DFT results

delafossite ScAgO2 (space group R-3m), (11-20) surface, 6.4 Å film by r²SCAN → ionization potential (IP) 5.0 eV
Ca2Mg25Sc18Ru9 (space group #65), middle one of the dopant pairs by GGA-PBEsol (remark: doubtful) → defect–defect interaction energy (negative if attractive) -0.107 eV
PtSn2 (010) surface (space group #14), 13.1 Å thick layer by r2SCAN+SOC (remark: doubtful: it includes the strain energy of another functional's geometry) → surface energy γ 0.9 J m⁻²
In2SnO5 (space group #63) by DFT-LDA → electron effective mass 0.20 m₀
LaB2C2 (space group #127) by SCAN → D(E) averaged from about 0.4 eV below to about 0.4 eV above E_F 0.183 states/eV per atom
VBiO3 (100) surface (space group #62), 11.2 Å thick layer by HSE12 → max. atomic spin moment m_s 1.628 μ_B
PtTeCl2 (space group #2), ultrathin sheet, 2L by rev-vdW-DF2 → electron effective mass 0.80 m₀
Sc3Hf3MnSe2 (space group #189) by MACE-MPA-0 (machine-learned potential) (remark: doubtful: it relaxed to a cell whose proportions differ from the given one's by over 8%) → incompressibility 90 GPa
Ba2AuAg3Sn4 (space group C222), Cs substituting for Ba, 1 in 6 by r²SCAN → energy of substitution 2.2 eV
TlSe-type In0.5Ga0.5Se by SOGGA → D(E) averaged from about 0.4 eV below to about 0.4 eV above E_F 0.142 states/eV per atom
Mg3PdAl3Ge2 (10-10) surface (space group #189), 5.8 Å thick layer by WC → work function 4.2 eV
Cu10Sn5Te14I (space group #1) by r2SCAN+SOC (remark: doubtful: the average over energy may be far from the value at the Fermi level itself, and can even change the other way) → D(E) averaged from about 0.4 eV below to about 0.4 eV above E_F 0.238 states/eV per atom
Pt4NiCo5 (space group #65) by PET-OMat-S (machine-learned potential) → incompressibility 154 GPa
MgScCu2 (space group #225) by WC → D(E) averaged from about 0.4 eV below to about 0.4 eV above E_F 0.643 states/eV per atom
Ti4IrCo (space group #123), W_Ti defect (next to 4 Co, 1 Ir and 9 Ti), 1 in every 16 substituted by GGA-PBEsol → energy of substitution 0.6 eV
RuIrCo4 (010) surface (space group #38), 6.5 Å thick layer by HSE (remark: doubtful: the cells may be in different spin or electronic states, so their differences needn't come from the stated change) → net spin moment 1.6 μB/atom
VSn3S8 (space group #166), S_Sn (q = 0) defect, supercell size: 24 atoms by PBEsol+DMFT → highest long-lived on-site d-electron moment in the paramagnetic (PM) phase 1.962 μ_B, max. d-shell μ_inst 2.344 μ_B
VN (space group I41md), Mn substituting for V, 1 in 18 by GGA-PBEsol → energy of substitution 2.3 eV
TlInSe (100) surface (space group #12), 21.6 Å thick layer by DFT-LDA → D(E) averaged from about 0.2 eV below to about 0.2 eV above E_F 0.131 states/eV per atom
ordered Hg0.5Zn0.5S0.5Te0.5 (space group #186), I_Te defect, 1 in every 8 substituted by MACE-MPA-0+D3(BJ) (machine-learned potential) → energy of substitution -0.2 eV
Hg2Ge2P3As (space group C2) by HSE12 → theoretical electronic band gap 0.8 eV
ordered CdS0.75Te0.25 (space group #160) by HSE → mean atomic volume 28 Å³/atom
Ti2AgAl3 (space group #166), V_Ag (q = 0) defect, supercell size: 24 atoms by GGA-PBEsol → D(E) averaged from about 0.4 eV below to about 0.4 eV above E_F 0.790 states/eV per atom, spin polarization near the Fermi level -16.91 %
Sc2NiIn (110) surface (space group #123), 6.7 Å thick layer by r²SCAN → work function 3.9 eV
PdAu2 (space group R-3m), (11-20) surface, 5.7 Å film by DFT-LDA → D(E) averaged from about 0.2 eV below to about 0.2 eV above E_F 0.576 states/eV per atom
Ti2Ru3RhAl2 (space group #25), Fe_Ru defect (next to 2 Al, 2 Rh, 4 Ru and 6 Ti), 1 in every 12 substituted by r²SCAN → cell parameter a 3.034 Å, b-axis lattice constant 4.258 Å, c 8.518 Å, ⟨d⟩ from the doped site to its 14 NNs 2.777 Å, atomic volume change ΔΩ/Ω_0 -0.704 %
YBiO4 (space group #15) by GGA-PBEsol → mean atomic volume 13 Å³/atom
ordered ZnS0.5Te0.5 (space group #8), Sb_Te defect (site 2 of 3), 1 in every 9 substituted by r²SCAN → cell parameter a 7.017 Å, b-axis lattice constant 4.052 Å, c 20.28 Å, ⟨d⟩ from the doped site to its 4 NNs 2.551 Å, atomic volume change ΔΩ/Ω_0 -0.318 %
InSnI3 (space group #12) by HISS+SOC → theoretical smallest valence-to-conduction band gap at the same k-point 2.126 eV, directionally averaged hole effective mass (harmonic mean) 0.488 m₀
Y2TaPd9 (space group #123), Ta_Pd (q = 0) defect (site 4 of 4), 24-atom supercell, referenced to the pure elements by r2SCAN+rVV10+SOC (remark: doubtful: it includes the strain energy of another functional's geometry) → formation energy E_f 2.3 eV
Ba3RuFe2O9 (space group P-3m1) by r2SCAN-L → D(E) averaged from about 0.4 eV below to about 0.4 eV above E_F 0.362 states/eV per atom, spin polarization near the Fermi level 25.56 %, max. atomic spin moment m_s 3.300 μ_B
FeGa3 (space group #136) by PBEsol+DMFT → highest long-lived on-site d-electron moment in the paramagnetic (PM) phase 0.000 μ_B, max. d-shell μ_inst 1.639 μ_B